crystal, symmetry, theory, result
Tl₂YInCl₆, R3, r²SCAN+rVV10, "electrons per atom (filled shells, Tl 6s) 1.9; band centre from the valence band top (filled shells, Tl 6s) -3.85 eV; electrons per atom (filled shells, Tl 6p) 0.7; electrons per atom (filled shells, Y 4d) 1.6; electrons per atom (filled shells, In 5s) 1.9; band centre from the valence band top (filled shells, In 5s) -1.85 eV"
Tl₃Se₂F, C2/c, r²SCAN+rVV10, "electrons per atom (filled shells, F 2p) 5.6; band centre from the valence band top (filled shells, F 2p) -4.25 eV"
K3DyOs2O9, P-3m1, r2SCAN, "electrons per atom (filled shells, O 2p) 4.9; band centre from the Fermi level (filled shells, O 2p) -3.92 eV"
VO(PO4), C2/m, r²SCAN+rVV10, "electrons per atom (filled shells, V 3d) 2.9; band centre from the valence band top (filled shells, V 3d) -3.91 eV; electrons per atom (filled shells, P 3p) 1.0; band centre from the valence band top (filled shells, P 3p) -5.54 eV; electrons per atom (filled shells, O 2p) 4.8; band centre from the valence band top (filled shells, O 2p) -3.15 eV"